Computed values

Task: estimate the MS2 result for hexagonal GaBNSb (space group P-6m2, #187).
Answer: calculated E_gap 0.00 eV

Q: What does PBEsol give for ilmenite CdSnO3 (space group R-3) (+4.5% biaxial strain in the (11-20) plane)?
A: The me* is 0.15 m_0.

Task: estimate the CHGNet 0.3.0 (machine-learned potential) result for tetragonal ZrNbCN (space group P4/mmm, #123) (-0.5% uniaxial strain along [001]) (remark: without LO-TO splitting).
Answer: highest-frequency Γ mode without LO–TO splitting 460 cm⁻¹

Q: What does PBE give for cubic MgZnAl4O8 (space group F-43m, #216)?
A: The calculated minimum direct band gap is 4.468 eV.